LAK on r2SCAN geometries predicts that α-Ga2O3 (R-3c) doped with Ta on 3.12% of the Ga sites (1.3×10²¹ cm⁻³) (neutral dopants repeated periodically, r2SCAN lattice constants of the undoped host, site symmetry 1, SOC neglected) (remark: not checked against measurements; another form is close in energy, and other methods may prefer it) has a band-center energy of the second-lowest Ta d level in the majority-spin conduction band, referenced to the VBM of 5.18 eV, a bottom of the second-lowest majority-spin Ta d level in the conduction band above the valence band edge of 5.17 eV, an upper edge of the second-lowest majority-spin Ta d resonance in the conduction band relative to the VBM of 5.19 eV, a fractional occupancy of the second-lowest Ta d-derived level in the conduction band, majority spin of 0.0 % and a share on Ta of the second-lowest majority-spin Ta d level in the conduction band of 73 %.